formula & theory & remark & result \\
\hline
cleavage of hydrogen from surface-bound CHCHCHCHCC, with CCHCHCHCC and H both staying adsorbed, on tetragonal WSi2(112) terminated by silicon & harmonic transition-state theory on optB88-vdW//rev-vdW-DF2 & the same calculation in rev-vdW-DF2 missed its lab check on barriers; the surface itself rearranges & log10 of the forward rate constant in s⁻¹ (200 °C) 0.1; log10 of the forward rate constant in s⁻¹ (300 °C) 2.4; log10 of the forward rate constant in s⁻¹ (400 °C) 4.0; log10 of the backward rate constant in s⁻¹ (300 °C, per site at unit coverages) 1.8 \\
reaction BC* → B* + C* on Al/Ir-terminated IrAl(110) & harmonic transition-state theory on r2SCAN+rVV10//rev-vdW-DF2 & the same calculation in rev-vdW-DF2 missed its lab check on barriers & log10 of the forward rate constant in s⁻¹ (200 °C) -0.2; log10 of the forward rate constant in s⁻¹ (300 °C) 2.2; log10 of the forward rate constant in s⁻¹ (400 °C) 3.8; log10 of the backward rate constant in s⁻¹ (300 °C, per site at unit coverages) 3.0 \\
the reaction CN* → C* + N* on Al-terminated θ-CuAl2(001) & harmonic transition-state theory on RPBE//rev-vdW-DF2 & the surface itself rearranges & log10 of the forward rate constant in s⁻¹ (200 °C) -5.2; log10 of the forward rate constant in s⁻¹ (300 °C) -2.2; log10 of the forward rate constant in s⁻¹ (400 °C) 0.0; log10 of the backward rate constant in s⁻¹ (300 °C, per site at unit coverages) -8.5 \\
the reaction Rh(C2H4)2(Cp)* + O* → Rh(C2H4)2* + cyclo[CH(O)CHCHCHCH]* on Rh(111) & harmonic transition-state theory on rev-vdW-DF2 & this method missed its lab check on barriers; the barrier may be too low, as DFT didn't follow the whole path; a lower minimum lies just before the saddle; only an estimate, as no saddle converged & log10 of the forward rate constant in s⁻¹ (200 °C, per site at unit coverages) 8.4; log10 of the forward rate constant in s⁻¹ (300 °C, per site at unit coverages) 9.2; log10 of the forward rate constant in s⁻¹ (400 °C, per site at unit coverages) 9.8 \\